Q: What does DFT-r2SCAN give for Y2TiFe6Os3B6 (R-3m)?
A: The formation enthalpy is -0.29 eV atom⁻¹.

Q: What does r²SCAN+DMFT at 600 K with a fixed double counting, paramagnetic give for Mn2NbSi (Fm-3m) (double counting: fixed, bands: r2scan, kelvin: 600)?
A: The band gap of the paramagnetic state from DMFT is 0.0 eV, the maximum persistent local magnetic moment along one axis in the paramagnetic state (DMFT) is 0.53 Bohr magnetons and the largest equal-time local moment along one axis in DMFT is 1.93 Bohr magnetons.

Q: What does DFT-PBEsol give for rock salt aluminium nitride?
A: The shear modulus G is 228 GPa and the Young's modulus E is 530 GPa.
Experiment gives AlN (P63mc) a shear modulus of 130 GPa and a Young's modulus of 310 GPa (ceramic, 99.8% pure).

Task: estimate the DFT-PBEsol result for LiV2Co2Pd7 (P4/mmm).
Answer: formation enthalpy -0.23 eV atom⁻¹

Q: What does r²SCAN+rVV10 give for ZnBe2Te3 (I-4m2)?
A: The magnetization M is 0.00 μ_B/atom.

Task: estimate the r²SCAN+rVV10 result for MnP-type molybdenum monoarsenide (Pnma).
Answer: theoretical density 8.80 g cm⁻³, E_coh 4.82 eV atom⁻¹ and electronic DOS g(EF) 0.496 per eV per atom

Task: estimate the DFT-r2SCAN result for triclinic Mn4Al11 (without spin polarization).
Answer: theoretical density 4.19 g cm⁻³, E_coh 3.66 eV atom⁻¹ and electronic DOS g(EF) 0.427 per eV per atom

Task: estimate the DFT-r2SCAN result for CaAuGaO4 (R3m).
Answer: theoretical density 7.18 g cm⁻³, energy above the lowest-energy combination of other phases 331 meV per atom, E_coh 4.33 eV atom⁻¹ and electronic DOS g(EF) 0.24 per eV per atom

Task: estimate the r²SCAN+U result for MnPoO3 (R-3).
Answer: magnetization M 0.00 μ_B/atom

Task: estimate the DFT-r2SCAN result for NbIn5Al (Pmm2).
Answer: formation enthalpy -0.07 eV atom⁻¹

Q: What does DFT-r2SCAN give for Ba2GaO3 (Cmc21)?
A: The cell volume per atom is 19.4 Å^3/atom.

Q: What does DFT-r2SCAN give for Ga5TiO4 (C2/m)?
A: The theoretical density is 5.28 g cm⁻³, the energy above the lowest-energy combination of other phases is 59 meV per atom, the E_coh is 4.67 eV atom⁻¹ and the electronic DOS g(EF) is 0.10 per eV per atom.

Task: estimate the DFT-HSE06 result for BaMn4F11 (P21).
Answer: calculated bandgap 1.51 eV

Task: estimate the r²SCAN+U result for Al3MoO6 (Ia-3).
Answer: formation enthalpy -2.95 eV atom⁻¹

Task: estimate the DFT-r2SCAN result for MnScO3 (Cc).
Answer: theoretical density 4.52 g cm⁻³, energy above the lowest-energy combination of other phases 74 meV per atom and E_coh 6.08 eV atom⁻¹
Measurements on MnScO3 (P63cm) find a density of 4350 kg/m³.

Q: What does DFT-r2SCAN give for Sc4MgSi2 (P4/nmm)?
A: The theoretical density is 2.97 g cm⁻³, the energy above the lowest-energy combination of other phases is 179 meV per atom, the E_coh is 4.33 eV atom⁻¹ and the electronic DOS g(EF) is 0.57 per eV per atom.

Task: estimate the r²SCAN+U result for MnSc2O4 (Fd-3m).
Answer: magnetization M 0.00 μ_B/atom

Q: What does DFT-r2SCAN give for a (10-17)-oriented MnHfO3 surface (R-3)?
A: The surface energy σ is 0.89 J/m2.

Q: What does r²SCAN+rVV10 give for Li26AgBi9 (P-62m)?
A: The K0 is 28 GPa.

Task: estimate the DFT-r2SCAN result for CaGe2As2 (R-3m).
Answer: cell volume per atom 22.5 Å^3/atom

Task: estimate the DFT-PBEsol result for a (0 4 1)-oriented W2AlB2 surface (Cmmm).
Answer: surface energy σ 2.59 J/m2

Q: What does r²SCAN+rVV10 give for NbVS3 (P-6m2)?
A: The cell volume per atom is 16.8 Å^3/atom.

Task: estimate the DFT-HSE06 result for Na2Bi3Sc2TiOs3O18 (P3).
Answer: calculated bandgap 1.52 eV

Task: estimate the r²SCAN+rVV10 result for SrYAgTe3 (Pnma).
Answer: magnetization M 0.00 μ_B/atom

Q: What does DFT-PBEsol give for RaTiF6 (F-43m)?
A: The magnetization M is 0.00 μ_B/atom.

Task: estimate the r²SCAN+rVV10 result for CuBiSb2 (P4/nmm).
Answer: cell volume per atom 26.2 Å^3/atom

Task: estimate the r²SCAN+U result for Al2TiO4 (Fd-3m).
Answer: shear modulus G 61 GPa and Young's modulus E 167 GPa

Q: What does r²SCAN+U give for TiNb2O4 (P1)?
A: The theoretical density is 5.99 g cm⁻³, the energy above the lowest-energy combination of other phases is 25 meV per atom and the electronic DOS g(EF) is 0.17 per eV per atom.

Q: What does DFT-r2SCAN give for FeCo2Pd2Pt (Amm2)?
A: The largest site-resolved magnetic moment is 3.38 Bohr magnetons, the magnetisation μ0M is 1.21 T, the spin polarization ratio at the Fermi energy (absolute value) is 55 % and the energy of the lowest non-ferromagnetic order relative to the ferromagnetic state is 56 meV per magnetic atom.

Task: estimate the r²SCAN+U result for O1-cobalt(IV) oxide (P-3m1).
Answer: theoretical density 4.80 g cm⁻³ and energy above the lowest-energy combination of other phases 188 meV per atom

Task: estimate the r²SCANh result for spinel magnesium thioaluminate.
Answer: magnetization M 0.00 μ_B/atom

Q: What does r²SCAN+U give for CoF3 (cobaltic fluoride) (I4/mcm)?
A: The largest site-resolved magnetic moment is 3.09 Bohr magnetons, the magnetisation μ0M is 0.00 T and the energy of the lowest non-ferromagnetic order relative to the ferromagnetic state is -212 meV per magnetic atom.
In the lab, CoF3 (R-3c) shows an ordered moment of 4.4 μB (for Co, 4.2 K).